Computed values

(001)-oriented face-centered cubic thulium surface, 7.5 Å thick film by CHGNet 0.3.0 (machine-learned potential) -> surface energy 0.77 J/m2
(110)-oriented orthorhombic NiSbO$_2$ surface in C222$_1$, 8.8 Å thick film by HSE06 hybrid DFT (remark: doubtful: it includes the strain energy of another functional's geometry) -> surface energy 0.15 J/m2
(110)-oriented tetragonal Al$_5$Ni$_3$PtRu surface in P4mm, 4.2 Å thick film by DFT (PBEsol) -> surface energy 1.91 J/m2
(100)-oriented tetragonal MoZrN surface in P4/nmm, 8.0 Å thick film by r2SCAN+SOC -> surface energy 3.09 J/m2
(101)-oriented tetragonal Zn$_4$Cu$_2$La surface in I4/mmm, 12.1 Å thick film by HSEsol (remark: doubtful: it includes the strain energy of another functional's geometry) -> surface energy 1.52 J/m2
(100)-oriented tetragonal GaIr$_2$LaGe surface in P4/nmm, 12.6 Å thick film by r2SCAN meta-GGA -> surface energy 1.39 J/m2
(010)-oriented orthorhombic ordered Mg$_{0.5}$Cd$_{0.5}$S surface in Pmmn, 15.9 Å thick film by DFT (PBEsol) -> surface energy 0.44 J/m2
Fe9PtPd2 in P-3m1, (0001) surface, 12.7 Å film by DFT (PBEsol) -> surface energy 2.21 J/m2
Ca2MnO4 in Pbam, (010) surface, 13.9 Å film by PBEsol+U (remark: doubtful: it includes the strain energy of another functional's geometry) -> surface energy 1.78 J/m2
InCdBr3 in Pnma, (001) surface, 15.1 Å film by WC (remark: doubtful: it includes the strain energy of another functional's geometry) -> surface energy 0.08 J/m2
(100)-oriented orthorhombic Pd$_4$PtMg surface in Cmmm, 7.8 Å thick film by r2SCAN meta-GGA -> surface energy 1.72 J/m2
YAlN2 in Pna21, (010) surface, 14.0 Å film by DFT-LDA (remark: doubtful: it includes the strain energy of another functional's geometry) -> surface energy 1.67 J/m2
(110)-oriented cubic AlIrTiMg surface in F$\bar{4}$3m, 8.8 Å thick film by HSE12 (remark: doubtful: it includes the strain energy of another functional's geometry) -> surface energy 2.09 J/m2
(100)-oriented orthorhombic CuPd$_6$Fe$_2$ surface in Fmmm, 3.9 Å thick film by PET-OMat-S (machine-learned potential) -> surface energy 1.61 J/m2
(110)-oriented orthorhombic ruthenium diboride surface in Pmmn, 4.9 Å thick film by DFT-LDA (remark: doubtful: it includes the strain energy of another functional's geometry) -> surface energy 2.56 J/m2
Ir3Zn2 in R-3m, (10-11) surface, 4.7 Å film by optB88-vdW (remark: doubtful: it includes the strain energy of another functional's geometry) -> surface energy 2.23 J/m2
(11$\bar{2}$0)-oriented rhombohedral GaPdO$_2$ surface in R$\bar{3}$m, 5.9 Å thick film by HSE06 hybrid DFT (remark: doubtful: it includes the strain energy of another functional's geometry) -> surface energy 1.17 J/m2
Zr2TiN2 in C2/m, (010) surface, 9.2 Å film by PET-OMAD-S (machine-learned potential) -> surface energy 1.61 J/m2
(100)-oriented tetragonal AlPtLaSi$_2$ surface in I4mm, 13.0 Å thick film by PET-OMAD-S (machine-learned potential) -> surface energy 1.02 J/m2
(001)-oriented monoclinic GaZn$_8$Ag$_2$ surface in C2/m, 12.7 Å thick film by DFT (PBEsol) -> surface energy 1.05 J/m2
(111)-oriented antifluorite dimagnesium germanide surface, 14.7 Å thick film by PET-OMat-S (machine-learned potential) -> surface energy 0.56 J/m2
(10$\bar{1}$0)-oriented trigonal Sn$_2$Ni$_2$ScLa surface in P$\bar{3}$m1, 3.8 Å thick film by PET-OMAD-S (machine-learned potential) -> surface energy 1.48 J/m2
(001)-oriented monoclinic BiScO$_3$ surface in P2$_1$/c, 7.5 Å thick film by r2SCAN meta-GGA -> surface energy 0.48 J/m2
(010)-oriented monoclinic ZnCu$_2$SiO$_4$ surface in C2/m, 5.6 Å thick film by HSE06 hybrid DFT -> surface energy 0.17 J/m2